First-principles data

At the r2SCAN level, PdCu6Au intermetallic in P-6m2 shows a states at Fermi level with spin-orbit coupling of 0.27 per eV per atom. At the r2SCAN level, RhSnAs (rhodium tin arsenide) in P21/c shows an interband ε2 (3 eV) of 19 and an interband ε2 (5 eV) of 8.5. At the r2SCAN level, potassium phosphate tribasic in Pnma shows an electron mass (along c) of 0.54 m_e, an electron mass (along a) of 0.58 m_e and an electron mass (along b) of 0.59 m_e. At the r2SCAN level, La2AuSi (lanthanum gold silicide) in P21/m shows a field gradient Vzz (Si) of -1.68 ×10²¹ V/m² and a field gradient's asymmetry (Si) of 0.76. At the r2SCAN+rVV10 level, TlPuGeS4 in P-1 shows a calculated band gap of 0.77 eV. At the r2SCAN level, K4CePu3O12 (potassium cerium plutonium oxide) in P-1 shows a net spin moment (with spin-orbit coupling) of 1.89 μB per formula unit. According to r2SCAN, BaGaSi (barium gallium silicide) in P-6m2 has a formation energy of -0.56 eV per atom. According to r2SCAN + SOC, ZnSiF6·6H2O in R-3 has a valence spin splitting of 0.00 meV, a valence spin splitting coefficient α of 0.00 eV Å, a conduction spin splitting of 0.00 meV and a conduction spin splitting coefficient α of 0.00 eV Å. At the r2SCAN+U shifted to the HSE06 gap level, FeZrF6 (iron zirconium fluoride) in P-1 shows a refractive index at 589 nm (at 37° from b) of 1.49, a refractive index at 589 nm (at 42° from a) of 1.51 and a refractive index at 589 nm (at 44° from c) of 1.51. At the r2SCAN+rVV10 shifted to the HSE06 gap level, HgI2Cl in P1 shows a refractive index at long wavelengths of 2.31, an electronic permittivity of 5.34, a refractive index at 589 nm of 2.53, a birefringence at long wavelengths of 0.807, a birefringence at 589 nm of 1.129 and an onset of direct absorption at 1 per μm of 2.80 eV. At the r2SCAN + SOC level, Cs2LiVSe4 (cesium lithium vanadium selenide) in Fddd shows a r2SCAN gap with the coupling of 1.35 eV. At the r2SCAN+U level, CsPuBr6 (cesium plutonium bromide) in R-3m shows a formation energy of -1.47 eV per atom. According to r2SCAN, Pd6Ga2Sb (palladium gallium antimonide) in P-62m has a mean interband ε2 from 800 to 2500 nm of 27. At the r2SCAN level, Sc4PS3 in I4/mmm shows a reflectance (450 nm) of 17 %, a reflectance (550 nm) of 14 %, a reflectance (633 nm) of 49 % and a reflectance (650 nm) of 56 %. According to r2SCAN, Ag6Au5Sb (silver gold antimonide) in Immm has an absorption of a small sphere in water (400 to 700 nm) of 23 μm²/μm³ and an absorption of a small sphere in water (700 to 1350 nm) of 2.5 μm²/μm³. At the r2SCAN level, Hf2SnSb3 in P-4m2 shows a resistivity times mean free path along worst axis of 53.2 ×10⁻¹⁶ Ω m². According to r2SCAN, Sc4Zn3Ge (scandium zinc germanide) in R-3m (remark: metallic, and in good metals electrons carry most of the heat) has a bulk over shear modulus of 1.81, a longitudinal sound speed of 5.38 km/s, a transverse sound speed of 3.04 km/s, a mean sound speed of 3.38 km/s, a Debye temperature of 381 K and a minimum lattice thermal conductivity of 0.91 W/(m K). At the r2SCAN level, Ca3Sc2ZrAs6 in C2/m shows a plasma frequency of 3.23 eV, a rms Fermi velocity of 5.12 ×10⁵ m/s, a resistivity times mean free path of 25.6 ×10⁻¹⁶ Ω m², a lowest plasma frequency of 2.50 eV, a highest plasma frequency of 3.54 eV and a resistivity times mean free path along best axis of 21.3 ×10⁻¹⁶ Ω m². At the r2SCAN level, Y3TaB7 (yttrium tantalum boride) in Cmcm shows a plasma frequency of 2.37 eV, a rms Fermi velocity of 2.91 ×10⁵ m/s, a resistivity times mean free path of 29.0 ×10⁻¹⁶ Ω m², a lowest plasma frequency of 1.73 eV, a highest plasma frequency of 3.10 eV and a resistivity times mean free path along best axis of 17.8 ×10⁻¹⁶ Ω m². According to r2SCAN, Hf2CN in R-3m has a resistivity times mean free path along worst axis of 11.1 ×10⁻¹⁶ Ω m². At the r2SCAN shifted to the HSE06 gap level, manganese thiogallate in I-4 shows a refractive index at 589 nm (across c) of 2.39 and a refractive index at 589 nm (along c) of 2.37. At the r2SCAN+rVV10 level, RbAcVS4 (rubidium actinium vanadium sulfide) in P21/m shows a mean Bader charge (Rb) of 0.84 e, a mean Bader charge (Ac) of 2.08 e, a mean Bader charge (V) of 1.53 e and a mean Bader charge (S) of -1.11 e. At the HSE06 level, CaOsO4 (calcium osmium oxide) in Cmcm shows a calculated band gap with spin-orbit coupling of 0.00 eV. At the r2SCAN+rVV10 level, PbIn2ThBr8 (lead indium thorium bromide) in P2/m shows a volume of 38.1 Å³ per atom.